Computed values

## amorphous In-Ga-Zn oxide (In:Ga:Zn = 3:1:2), O atom (neighbours Ga at 1.91 Å (which has 4 O), In at 2.14 Å (5 O), In at 2.14 Å (5 O); 2.58 Å from the defect) at an O vacancy (charge +2; the missing O was bonded to 3 In; nearest metals In at 2.1 Å, In at 2.2 Å, In at 2.6 Å, In at 2.7 Å and Zn at 3.6 Å)
LAK with a full core hole on r²SCAN geometries results
remark: such values missed their lab check; a learned potential made the glass
O K-edge XANES onset shift (same atom, with defect minus without): -0.10 eV
O K-edge XANES centroid shift (same atom, with defect minus without): -0.19 eV

## single gas-phase pair of neutral Ba and Au atoms, lowest electronic state found, spin-unrestricted
scalar-relativistic r²SCAN results
expectation value of the total spin-squared operator S² at r = 0.9 Å: 0.82
expectation value of the total spin-squared operator S² at r = 1 Å: 0.77
expectation value of the total spin-squared operator S² at r = 1.1 Å: 0.77
expectation value of the total spin-squared operator S² at r = 1.2 Å: 0.77
expectation value of the total spin-squared operator S² at r = 1.3 Å: 0.76
expectation value of the total spin-squared operator S² at r = 1.4 Å: 0.76

## dissociative electron attachment to gas-phase SnF2Br yielding SnFBr⁻ + F
CCSD(T)//ωB97X-D3(BJ) results
remark: not checked against measurements
0 K thermochemical threshold energy: 1.39 eV

## monoclinic hafnium dioxide (#14), N at an interstitial site, charge +3, C1 symmetry, local vibrational mode: the highest of 3, mainly a stretch of O-N
HSE06 at r²SCAN's lattice results
remark: its lab check passed, but had no case like this
harmonic frequency ω: 1408 1/cm

## Si(001)-2×1 with all other surface sites capped by H, band of the Ge-H stretch of GeH bonded to Ge and two Si (one mode per cell) at the reacting site after the step H2O(g) → OH* + H* (at the two atoms of one dimer (bare Ge and bare Ge)), 2.4 nm² cell
rev-vdW-DF2 results
remark: not checked against measurements; the product may have lower forms
infrared intensity per cell for polarization perpendicular to the surface: 25 km/mol

## O_i point defect near the SiO2-on-Si3N4 interface, 0.5 Å into the amorphous Si3N4 from interface 1, bonded to 2 Si at charge +1, bonded to 2 Si at charge -2
HSE06 results
remark: one site in one model; its depth differs with its charge
total spin moment in charge state -2: 0.00 Bohr magnetons
O–Si bond length, the shortest bond of the O atom, in charge state -2: 1.591 angstrom
q_IAO(O), charge state -2: -0.93 e

## tetragonal CaRh2Ge2 (#139)
r²SCAN + Boltzmann transport results
remark: this method missed its lab check
ρ_ph along the a axis at 373 K: 21.6 μΩ cm
phonon-limited electrical resistivity along c at 373 K: 11.4 μΩ cm
phonon-limited electrical resistivity at 373 K, averaged over directions: 16.6 μΩ cm

## amorphous In-Ga-Zn-O (In:Ga:Zn = 1:3:2), O atom (bonded to 1 In, 1 Ga and 1 Zn at 1.86 to 2.16 Å), defect-free, quenched sample 3
r2SCAN results
remark: such values missed their lab check; a learned potential made the glass
¹⁷O quadrupolar coupling constant C_Q: 5.26 MHz
EFG asymmetry parameter η: 0.24